Q: What does LAK on r²SCAN geometries give for an O atom (bonded to 2 In and 1 Ga at 1.81 to 2.37 Å) in amorphous InGaZnO4 of low density (4.75 g/cm³) (defect-free, quenched sample 2) (remark: such values missed their lab check; a learned potential made the glass)?
A: The C_Q(¹⁷O) is -3.95 MHz.